We ran DFT-r2SCAN on ordered Sr₀.₇₅Ca₀.₂₅Au (space group Im3̄m) and found that its unscreened intraband plasma energy is 5.87 eV, its lowest plasmon energy ħω_pl is 10.60 eV, its plasmonic figure of merit −ε′/ε″ at 633 nm is 0.99, its fraction of incident sunlight absorbed by an opaque specimen is 36 %, its luminous transmittance of a 10 nm thick film is 67 % and its mean interband ε″ (800–2500 nm) is 5.4.
We ran DFT-r2SCAN on HfNb₅C₆ (hafnium niobium carbide) (space group C2/m) and found that its unscreened intraband plasma energy is 5.93 eV, its minimum unscreened plasma energy over polarizations is 5.56 eV, its lowest plasmon energy ħω_pl is 18.02 eV, its plasmonic figure of merit −ε′/ε″ at 633 nm is 0.19, its fraction of incident sunlight absorbed by an opaque specimen is 41 % and its luminous transmittance of a 10 nm thick film is 46 %.
We ran DFT-r2SCAN on the La-Rh-Bi compound LaRh₂Bi (space group R3̄m) and found that its unscreened intraband plasma energy is 4.96 eV, its minimum unscreened plasma energy over polarizations is 3.07 eV, its lowest plasmon energy ħω_pl is 11.31 eV, its fraction of incident sunlight absorbed by an opaque specimen is 46 %, its luminous transmittance of a 10 nm thick film is 29 % and its energy width ΔE of the hyperbolic window is 0.00 eV.
We ran DFT-r2SCAN on Ho₃Ni₆Si₂ (holmium nickel silicide) (space group Im3̄m) and found that its unscreened intraband plasma energy is 1.52 eV, its lowest plasmon energy ħω_pl is 15.77 eV, its plasmonic figure of merit −ε′/ε″ at 633 nm is 0.44, its fraction of incident sunlight absorbed by an opaque specimen is 40 %, its luminous transmittance of a 10 nm thick film is 21 % and its mean interband ε″ (800–2500 nm) is 43.
We ran DFT-r2SCAN on V4Al41 (space group F-43m) and found that its unscreened intraband plasma energy is 2.30 eV, its lowest plasmon energy ħω_pl is 16.33 eV, its plasmonic figure of merit −ε′/ε″ at 633 nm is 0.25, its fraction of incident sunlight absorbed by an opaque specimen is 28 %, its luminous transmittance of a 10 nm thick film is 9 % and its mean interband ε″ (800–2500 nm) is 81.
We ran DFT-r2SCAN on ordered Hf₀.₅Ti₀.₅P (space group P6₃mc) and found that its unscreened intraband plasma energy is 2.93 eV, its minimum unscreened plasma energy over polarizations is 2.19 eV, its lowest plasmon energy ħω_pl is 19.70 eV, its plasmonic figure of merit −ε′/ε″ at 633 nm is 0.13, its fraction of incident sunlight absorbed by an opaque specimen is 46 % and its luminous transmittance of a 10 nm thick film is 29 %.
We ran DFT-r2SCAN on Ba₆Ag₁₆N (barium silver nitride) (space group Im3̄m) and found that its unscreened intraband plasma energy is 3.22 eV, its lowest plasmon energy ħω_pl is 7.97 eV, its plasmonic figure of merit −ε′/ε″ at 633 nm is 0.61, its fraction of incident sunlight absorbed by an opaque specimen is 36 %, its luminous transmittance of a 10 nm thick film is 41 % and its mean interband ε″ (800–2500 nm) is 43.
When YbH₂ (ytterbium hydride) (space group P6₃/mmc) is calculated with DFT-r2SCAN, the unscreened intraband plasma energy is 1.67 eV, the minimum unscreened plasma energy over polarizations is 1.39 eV, the lowest plasmon energy ħω_pl is 11.82 eV, the onset of interband transitions is 0.35 eV, the fraction of incident sunlight absorbed by an opaque specimen is 67 % and the luminous transmittance of a 10 nm thick film is 47 %.
We ran r2SCAN+rVV10 on La3BiO (space group Pm-3m) and found that its unscreened intraband plasma energy is 5.17 eV, its lowest plasmon energy ħω_pl is 11.05 eV, its plasmonic figure of merit −ε′/ε″ at 633 nm is 0.26, its fraction of incident sunlight absorbed by an opaque specimen is 42 %, its luminous transmittance of a 10 nm thick film is 49 % and its mean interband ε″ (800–2500 nm) is 23.
When the La-Co-Al compound La₆Co₂Al (space group Immm) is calculated with DFT-r2SCAN, the unscreened intraband plasma energy is 1.93 eV, the minimum unscreened plasma energy over polarizations is 1.78 eV, the lowest plasmon energy ħω_pl is 11.18 eV, the plasmonic figure of merit −ε′/ε″ at 633 nm is 0.21, the fraction of incident sunlight absorbed by an opaque specimen is 38 % and the luminous transmittance of a 10 nm thick film is 21 %.
When the Pd-Pt-Al compound Pd₈PtAl₂ (space group C2/m) is calculated with DFT-r2SCAN, the unscreened intraband plasma energy is 4.04 eV, the minimum unscreened plasma energy over polarizations is 3.46 eV, the plasmonic figure of merit −ε′/ε″ at 633 nm is 0.55, the fraction of incident sunlight absorbed by an opaque specimen is 32 %, the luminous transmittance of a 10 nm thick film is 25 % and the energy width ΔE of the hyperbolic window is 0.00 eV.
When the Ca-Ga-Sn compound Ca₂GaSn₂ (space group C2/m) is calculated with DFT-r2SCAN, the unscreened intraband plasma energy is 2.39 eV, the minimum unscreened plasma energy over polarizations is 2.32 eV, the lowest plasmon energy ħω_pl is 12.61 eV, the fraction of incident sunlight absorbed by an opaque specimen is 47 %, the luminous transmittance of a 10 nm thick film is 21 % and the energy width ΔE of the hyperbolic window is 0.00 eV.
We ran DFT-r2SCAN on Sc3S2 (space group R-3c) and found that its unscreened intraband plasma energy is 2.73 eV, its minimum unscreened plasma energy over polarizations is 2.48 eV, its lowest plasmon energy ħω_pl is 4.31 eV, its spectral width of the transmission window above the plasmon is 0.00 eV, its plasmonic figure of merit −ε′/ε″ at 633 nm is 0.15 and its fraction of incident sunlight absorbed by an opaque specimen is 50 %.
When TiTaVIr (space group F-43m) is calculated with DFT-r2SCAN, the unscreened intraband plasma energy is 4.22 eV, the lowest plasmon energy ħω_pl is 14.66 eV, the fraction of incident sunlight absorbed by an opaque specimen is 40 %, the luminous transmittance of a 10 nm thick film is 14 % and the mean interband ε″ (800–2500 nm) is 38.
We ran DFT-r2SCAN on Ca4Al3Sn (space group Pmm2) and found that its unscreened intraband plasma energy is 2.96 eV, its minimum unscreened plasma energy over polarizations is 1.85 eV, its lowest plasmon energy ħω_pl is 11.60 eV, its plasmonic figure of merit −ε′/ε″ at 633 nm is 0.20, its fraction of incident sunlight absorbed by an opaque specimen is 50 % and its luminous transmittance of a 10 nm thick film is 36 %.
We ran DFT-r2SCAN on Ho (space group R3̄m) and found that its unscreened intraband plasma energy is 2.98 eV, its minimum unscreened plasma energy over polarizations is 1.72 eV, its lowest plasmon energy ħω_pl is 12.26 eV, its plasmonic figure of merit −ε′/ε″ at 633 nm is 0.10, its fraction of incident sunlight absorbed by an opaque specimen is 44 % and its luminous transmittance of a 10 nm thick film is 25 %.